DFT results

* bare monoclinic HfO2(-111), Si atom (bonded to 3 Cl and Si, and to O of the surface) of intact adsorbed Si2Cl6, coverage 0.76 per nm²: PBEsol ΔSCF on r2SCAN+rVV10 geometries (remark: not checked against measurements; at best metastable, as a reacted form is lower) chemical shift ΔEb of the silicon 2p3/2 binding energy relative to silicon bonded to 3 chlorine atoms and to silicon in Si2Cl6 vapour -1.70 eV